Simulation summary

r²SCAN predicts that a single Br atom inserted into amorphous Ti$_{42}$Si$_8$N$_{50}$ (in one cell, at the most stable site, with nearby atoms Ti 2.49, Ti 2.55, Ti 2.71, Ti 2.72, Si 2.75, N 2.78 Å away) (remark: a most stable site has a host atom moved to another place, and a lower one may have been missed; a learned potential made the glass) has a vibrational frequency of Br in the fixed host (lowest of three modes) of 151 cm⁻¹, a vibrational frequency of Br in the fixed host (middle of three modes) of 192 cm⁻¹ and a vibrational frequency of Br in the fixed host (highest of three modes) of 227 cm⁻¹.